DFT results

| Crystal | Space group | System | Functional | Remark | Result |
|---|---|---|---|---|---|
| Mg2Hg3Se5 | I-4m2 | - | PET-MAD-S 1.6 (machine-learned potential) | - | VRH shear modulus G 14.98 GPa; aggregate Young's modulus Y (VRH) 40.58 GPa; elastic stiffness coefficient c11 71.41 GPa; elastic stiffness coefficient c12 28.72 GPa; elastic stiffness coefficient c13 40.98 GPa; elastic stiffness coefficient c33 55.37 GPa |
| LiBi₄Nb₃O₁₄ | C2/c, monoclinic | [001], [010] shear strain component = +4.5% | GGA-PBEsol | - | orientationally averaged effective hole mass (harmonic average) 1.216 m₀; elastic strain energy 4.782 meV per atom; τ 2.527 GPa |
| Ir2PtAl3 | P4/mmm | - | rev-vdW-DF2 | - | formation energy from the elements -0.9 eV per atom |
| Mn4FeAl5 | P4/mmm | - | PET-OMat-S (machine-learned potential) | doubtful: it relaxed to a cell whose proportions differ from the given one's by over 8% | V/N 13 A^3/atom |
| Pb2Zn2SeTe3 | P-4m2 | - | TASK | - | theoretical smallest valence-to-conduction band gap at the same k-point 1.737 eV |
| PtNi₃Si₂ | P6̄m2, hexagonal | pressure: 1.5 GPa | SevenNet-0 (machine-learned potential) | - | V/N 12 A^3/atom |
| Ta₅VCo₁₀ | Immm, orthorhombic | - | GGA-PBEsol | - | magnetic moment per atom 0.1 μB per atom |
| HfPdAgAl | P4̄2m, tetragonal | - | GGA-PBEsol | - | V/N 17 A^3/atom |
| Mg₂ZnHg₉S₆Te₆ | Cm, monoclinic | - | PET-OMAD-S (machine-learned potential) | - | K0 46 GPa |
| HfZrNi₂Au₂Al₂ | P3m1, trigonal | - | MS-PBEl | - | density of states within about 0.2 eV of the Fermi energy 0.468 states/eV per atom |
| LiVPtZn | F-43m | - | GGA-PBEsol | - | polycrystalline longitudinal sound velocity 5.016 km/s; polycrystalline shear wave velocity 2.665 km/s; elastic Debye temperature θD 375.9 K |
| MgFeO₂ | Pmmm, orthorhombic | - | GGA-PBEsol | - | density 4.932 g/cc; ⟨dNN⟩ 2.113 angstrom; length of lattice vector a 2.926 angstrom; b-axis lattice constant 3.049 angstrom; c-axis length 4.234 angstrom; average nearest-neighbor distance at the 6-coordinate Fe site 2.114 angstrom |
| WAu₅ | P6̄2m, hexagonal | -1.2% (0001) biaxial strain | EAM (force field) | - | elastic strain energy 3.595 meV per atom; avg. in-plane stress (+ = tension) -2.851 GPa |
| Li₂BaCd₂Ge₂ | R3̄m, rhombohedral | uniaxially strained by +2% along [11̄00] | GGA-PBEsol | - | density of states within about 0.2 eV of the Fermi energy 0.266 states/eV per atom; elastic strain energy 2.021 meV per atom; uniaxial normal stress (compression negative) 1.550 GPa |
| LiAg₂NbSe₄ | P4̄2m, tetragonal | - | HSE | - | V/N 31 A^3/atom |
| LiAgCrO₄ | I4̄, tetragonal | ε = +3.6% along [001], all other strain components zero | evGW@r²SCAN | - | theoretical smallest valence-to-conduction band gap at the same k-point 5.863 eV; median photon energy of the optical transitions 9.877 eV |